crystal, space group, theory, minimum first-shell distance around B [Å], maximum first-shell bond length around boron [Å]
Al2 B1 Ga3 N6, Cm, GGA-PBEsol, 1.610, 1.781